DFT results

With GGA-PBEsol, we obtain for a neutral C-on-Si antisite (site 1 of 7) in Ge3Si7C2 (P3m1) (48-atom cell, from the pure elements) a formation enthalpy of 0.97 eV.